When the gas-phase reaction SeH(NiPr2) → SeH + NiPr2 is calculated with ωB97M(2)//PBE0-D3(BJ) (remark: not checked against measurements), the bond dissociation energy at 298 K (as an enthalpy) is 199.0 kJ mol⁻¹.